First-principles data

Mn$_5$Si$_2$V [R$\bar{3}$m, rhombohedral]; DFT-r2SCAN; EFG V$_{zz}$ (V) 0.24 ×10²¹ V/m²; (V$_{xx}$ − V$_{yy}$)/V$_{zz}$ at the V site 0.00; magnitude of C$_Q$(V) 0.296 MHz; highest zero-field quadrupole resonance frequency of the V nuclei 0.063 MHz; EFG V$_{zz}$ (Si) -0.01 ×10²¹ V/m²
CaNi$_4$Si$_4$Y [P4/mmm, tetragonal]; DFT-r2SCAN; EFG V$_{zz}$ (Ni) -0.32 ×10²¹ V/m²; (V$_{xx}$ − V$_{yy}$)/V$_{zz}$ at the Ni site 0.84; magnitude of C$_Q$(Ni) 1.27 MHz; highest zero-field quadrupole resonance frequency of the Ni nuclei 0.704 MHz
AlNVZr$_2$ [P4/mmm, tetragonal]; DFT-r2SCAN; EFG V$_{zz}$ (Zr) -11.2 ×10²¹ V/m²; (V$_{xx}$ − V$_{yy}$)/V$_{zz}$ at the Zr site 0.55; magnitude of C$_Q$(Zr) 47.7 MHz; highest zero-field quadrupole resonance frequency of the Zr nuclei 13.6 MHz; EFG V$_{zz}$ (V) -10.8 ×10²¹ V/m²; (V$_{xx}$ − V$_{yy}$)/V$_{zz}$ at the V site 0.00
hemihedrite (Cr$_6$F$_2$O$_{32}$Pb$_{10}$Si$_2$Zn); DFT-r2SCAN; EFG V$_{zz}$ (F) -6.08 ×10²¹ V/m²; (V$_{xx}$ − V$_{yy}$)/V$_{zz}$ at the F site 0.23
Sr4Fe3RuO12 [P4/mmm]; r²SCAN+U; EFG V$_{zz}$ (Sr) -0.94 ×10²¹ V/m²; (V$_{xx}$ − V$_{yy}$)/V$_{zz}$ at the Sr site 0.78; magnitude of C$_Q$(Sr) 6.96 MHz; highest zero-field quadrupole resonance frequency of the Sr nuclei 1.10 MHz; EFG V$_{zz}$ (Ru) 1.61 ×10²¹ V/m²; (V$_{xx}$ − V$_{yy}$)/V$_{zz}$ at the Ru site 0.00
YNb2Co9 [R-3m]; DFT-r2SCAN; EFG V$_{zz}$ (Y) 5.10 ×10²¹ V/m²; (V$_{xx}$ − V$_{yy}$)/V$_{zz}$ at the Y site 0.00; EFG V$_{zz}$ (Nb) 6.20 ×10²¹ V/m²; (V$_{xx}$ − V$_{yy}$)/V$_{zz}$ at the Nb site 0.00; magnitude of C$_Q$(Nb) 47.9 MHz; highest zero-field quadrupole resonance frequency of the Nb nuclei 7.99 MHz
CsO$_8$P$_2$Tc [R$\bar{3}$, rhombohedral]; DFT-r2SCAN; EFG V$_{zz}$ (Cs) 6.75 ×10²¹ V/m²; (V$_{xx}$ − V$_{yy}$)/V$_{zz}$ at the Cs site 0.00; magnitude of C$_Q$(Cs) 0.560 MHz; highest zero-field quadrupole resonance frequency of the Cs nuclei 0.120 MHz; EFG V$_{zz}$ (Tc) 11.5 ×10²¹ V/m²; (V$_{xx}$ − V$_{yy}$)/V$_{zz}$ at the Tc site 0.00
Ni8AlB2 [C2/m]; DFT-r2SCAN; EFG V$_{zz}$ (Al) 0.76 ×10²¹ V/m²; (V$_{xx}$ − V$_{yy}$)/V$_{zz}$ at the Al site 0.80; magnitude of C$_Q$(Al) 2.69 MHz; highest zero-field quadrupole resonance frequency of the Al nuclei 0.735 MHz; EFG V$_{zz}$ (B) 0.37 ×10²¹ V/m²; (V$_{xx}$ − V$_{yy}$)/V$_{zz}$ at the B site 0.61
Cl$_7$Pb$_3$Rb [C2/m, monoclinic]; r²SCAN+rVV10; EFG V$_{zz}$ (Rb) -5.39 ×10²¹ V/m²; (V$_{xx}$ − V$_{yy}$)/V$_{zz}$ at the Rb site 0.28; magnitude of C$_Q$(Rb) 17.4 MHz; highest zero-field quadrupole resonance frequency of the Rb nuclei 8.82 MHz
C$_4$H$_{16}$I$_4$N$_2$O$_2$Pb [P2$_1$/c, monoclinic]; r²SCAN+rVV10; EFG V$_{zz}$ (N) 1.44 ×10²¹ V/m²; (V$_{xx}$ − V$_{yy}$)/V$_{zz}$ at the N site 0.58; magnitude of C$_Q$(N) 0.710 MHz; highest zero-field quadrupole resonance frequency of the N nuclei 0.635 MHz; EFG V$_{zz}$ (Pb) -13.2 ×10²¹ V/m²; (V$_{xx}$ − V$_{yy}$)/V$_{zz}$ at the Pb site 0.17
Cl$_6$CrKMn [P$\bar{3}$1c, trigonal]; r²SCAN+U+rVV10; EFG V$_{zz}$ (K) -1.15 ×10²¹ V/m²; (V$_{xx}$ − V$_{yy}$)/V$_{zz}$ at the K site 0.00; magnitude of C$_Q$(K) 1.67 MHz; highest zero-field quadrupole resonance frequency of the K nuclei 0.835 MHz; EFG V$_{zz}$ (Mn) 0.86 ×10²¹ V/m²; (V$_{xx}$ − V$_{yy}$)/V$_{zz}$ at the Mn site 0.00
CuLa$_3$O$_2$Se$_3$ [Pnma, orthorhombic]; DFT-r2SCAN; EFG V$_{zz}$ (Cu) -1.91 ×10²¹ V/m²; (V$_{xx}$ − V$_{yy}$)/V$_{zz}$ at the Cu site 0.93; magnitude of C$_Q$(Cu) 10.2 MHz; highest zero-field quadrupole resonance frequency of the Cu nuclei 5.76 MHz